First-principles data

| crystal | space group | case | experiment | method | remark | heat of formation [eV atom⁻¹] |
|---|---|---|---|---|---|---|
| awaruite (FeNi3) | - | - | - | SCAN | doubtful: it includes the strain energy of another functional's geometry | -0.15 |
| Au3Ag3Li2 | P-6m2, #187 | 1/1 superlattice | - | RPBE | doubtful: it includes the strain energy of another functional's geometry | -0.22 |
| SrBaCl4 | P4/mmm, #123 | 1/1 superlattice | - | PET-MAD-S 1.6 (machine-learned potential) | - | -2.92 |
| ZrCl4 | P2/c, #13 | - | formation enthalpy = -982.6 kJ/mol (298 K) | PBE+D3(BJ) | - | -1.92 |
| FeCoNi | I4mm | - | - | MACE-MPA-0 (machine-learned potential) | - | -0.01 |
| ZrHfCl8 | P2, #3 | 1/1 superlattice | - | PBE+D3(BJ) | - | -1.93 |
| GaAlIn2Sb2As2 | Pc, #7 | 2/2 superlattice | - | PET-OMAD-S (machine-learned potential) | - | -0.17 |
| CuPt-type Ga2AsSb | - | - | - | PET-OMat-S (machine-learned potential) | - | -0.21 |
| Cr2S2Se | - | sheet | - | DFT (LDA) | doubtful: it includes the strain energy of another functional's geometry | -0.15 |
| GaInS2 | - | isolated sheet | - | PBE+D3 | doubtful: it includes the strain energy of another functional's geometry | -0.58 |
| Pd2Ni2SiGe3 | Pm, #6 | 1/1 superlattice | - | PET-OMat-S (machine-learned potential) | - | -0.38 |
| In2GaAlSb4 | P-4m2 | - | - | MS2 | doubtful: it includes the strain energy of another functional's geometry | -0.11 |
| BaAgAs | P63/mmc | - | - | PET-MAD-S 1.6 (machine-learned potential) | - | -0.96 |
| Ti2SiGe | Pmmm, #47 | - | - | DFT-PBE | - | -0.48 |
| Ni2SeS | R3m, #160 | 1/1 superlattice | - | DFT-PBEsol | - | -0.40 |
| SnAuY | P6_3mc, #186 | - | - | r2SCAN+rVV10 | doubtful: it includes the strain energy of another functional's geometry | -0.95 |
| Mo4NbTaTi2 | P2/m, #10 | 1/1 superlattice | - | MACE-MPA-0 (machine-learned potential) | - | -0.08 |
| Bi2SeTe2 | - | isolated sheet | - | MACE-MPA-0+D3(BJ) (machine-learned potential) | - | -0.25 |
| Hf2S2TeSe | P2/m, #10 | 2/2 superlattice | - | r2SCAN+rVV10 | doubtful: it includes the strain energy of another functional's geometry | -1.55 |
| Sb2TaNbC4 | P3m1 | 1 + 1 superlattice | - | vdW-DF2 | doubtful: it includes the strain energy of another functional's geometry | 0.54 |
| PbMgSe2 | P63mc | - | - | DFT-r2SCAN | - | -0.92 |
| Pd2PtNiSi4 | Pm, #6 | 1/1 superlattice | - | r2SCAN+rVV10 | doubtful: it includes the strain energy of another functional's geometry | -0.55 |
| Eu4SeSTe2 | P4/mmm, #123 | 1/1 superlattice | - | PET-OMat-S (machine-learned potential) | - | -1.85 |
| Zn3CdSeSTe2 | P3m1, #156 | 3/3 superlattice | - | optB86b-vdW | - | -0.49 |
| SnInAu3Ag3 | P-6m2, #187 | 1/1 superlattice | - | DFT (LDA) | doubtful: it includes the strain energy of another functional's geometry | -0.07 |
| GaInO2 | - | isolated sheet | - | DFT-PBE | doubtful: it includes the strain energy of another functional's geometry | -1.19 |
| GeSe2 | P-3m1 | - | GeSe2 (phase not stated): formation enthalpy = -90 kJ/mol (298 K) | r2SCAN+rVV10 | doubtful: it includes the strain energy of another functional's geometry | -0.16 |
| Sn2Ge2Se2TeS | Pm, #6 | 2/2 superlattice | - | r2SCAN+rVV10 | - | -0.29 |
| Ba2F2BrCl | P2_1/m, #11 | 2/2 superlattice | - | DFT-PBEsol | - | -3.28 |
| WTe2 | - | isolated sheet | - | rev-vdW-DF2 | - | 0.02 |
| TiZrCl2F2 | P-6m2, #187 | 1/1 superlattice | - | DFT (LDA) | - | -2.10 |
| Pb4GeCSn2 | P3m1, #156 | 1/1 superlattice | - | DFT-PBEsol | doubtful: it includes the strain energy of another functional's geometry | 0.66 |